{"formula": "Zr2TaIr", "sg": "Cmmm", "xc": "r2SCAN meta-GGA", "volume [Å3/atom]": 19}
{"formula": "RuNbSi", "sg": "#187", "case": "with the lattice vectors of NbRuGe", "xc": "GGA-PBEsol", "remark": "without LO-TO splitting", "highest phonon wavenumber at q = 0 (without LO–TO splitting) [cm^-1]": 335}
{"formula": "Al2CuAgO4", "sg": "#187", "case": "biaxially strained by -3.6% in the (0001) plane", "xc": "GGA-PBEsol", "ΔE vs. the undeformed cell [meV atom⁻¹]": 34.48, "average in-plane stress (σxx + σyy)/2 (tensile > 0) [GPa]": -15.47}
{"formula": "Zn2CdS3", "sg": "#186", "xc": "GGA-PBEsol", "lowest zone-center optical phonon frequency (negative if imaginary) [cm^-1]": 31.01, "directionally averaged lattice thermal conductivity κL at 300 K [W/m-K]": 10.60, "lattice thermal conductivity perpendicular to the c axis at 300 K [W/m-K]": 11.58, "direction-averaged lattice contribution to the thermal conductivity at 300 K with every element isotopically pure [W/m-K]": 11.25}
{"formula": "Ta2Pb", "sg": "I4/mmm", "case": "-2.4% biaxial strain in the (110) plane", "xc": "r2SCAN meta-GGA", "lowest zone-center optical phonon frequency (negative if imaginary) [cm^-1]": 117.5}
{"formula": "LiOsF6", "sg": "R-3", "xc": "DFT-LDA", "remark": "doubtful: it relaxed to a cell whose proportions differ from the given one's by over 8%", "volume [Å3/atom]": 11}
{"formula": "Ga2InAsP2", "sg": "#119", "xc": "PET-MAD-S 1.6 (machine-learned potential)", "lowest zone-center optical phonon frequency (negative if imaginary) [cm^-1]": 73.96, "directionally averaged lattice thermal conductivity κL at 300 K [W/m-K]": 30.00, "lattice thermal conductivity perpendicular to the c axis at 300 K [W/m-K]": 32.65, "direction-averaged lattice contribution to the thermal conductivity at 300 K with every element isotopically pure [W/m-K]": 30.57}
{"formula": "PdRuHf2", "sg": "#225", "xc": "PET-OMat-S (machine-learned potential)", "Voigt–Reuss–Hill shear modulus [GPa]": 37.84, "polycrystalline Young's modulus (Hill) [GPa]": 105.7, "C11 [GPa]": 198.7, "C12 [GPa]": 157.5, "C44 [GPa]": 56.82, "Poisson's ratio (Hill)": 0.397}
{"formula": "Ge5C3", "sg": "#160", "case": "with the lattice vectors of Si5C3", "xc": "r2SCAN meta-GGA", "remark": "without LO-TO splitting", "highest phonon wavenumber at q = 0 (without LO–TO splitting) [cm^-1]": 1003}
{"formula": "GaCu2Zr", "sg": "#225", "xc": "DFT-LDA", "DOS within ~0.2 eV of EF [states/eV per atom]": 0.286, "mean Fermi speed [10⁵ m/s]": 7.647}
{"formula": "NiCo3Rh2Ti2", "sg": "#69", "case": "ε_[001] = -1.2%, uniaxial", "xc": "r2SCAN meta-GGA", "volume [Å3/atom]": 12}
{"formula": "RuTa2", "sg": "#140", "xc": "PBEsol+DMFT", "maximum long-time d-shell magnetic moment in the paramagnetic phase [Bohr magnetons]": 0.040, "highest instantaneous on-site magnetic moment of the d electrons [Bohr magnetons]": 1.501, "ratio of the quasiparticle effective mass to the band mass": 1.040}